## V_O + 2 H near the a-HfO2/a-In2O3 interface, 0.0 Å into the a-HfO2 from interface 1
TASK results
remark: one site in one model; the glass itself may hold the carrier; the passivant doesn't stay bonded at the defect; a nearby site is lower; a lower state of another sort isn't counted; its depth differs with its charge; the same calculation in HSE06 missed its lab check
ε(+4/+2) − E_VBM, a-In2O3: 1.89 eV